{"formula": "reaction SiCl4* → SiCl3* + Cl* on Si-terminated MnP-type RhSi(011) (axes b < a < c) precovered with 3.8 PF3 per nm²", "case": "1.58 nm² cell", "xc": "rev-vdW-DF2", "dTS(Cl-Si), breaking bond [Å]": 2.24, "ν‡ (magnitude of the imaginary frequency, fixed slab) [1/cm]": 111, "net adsorbate charge at the transition state from Bader analysis [e]": -0.26, "zero-point energy correction to the forward activation energy [eV]": -0.02}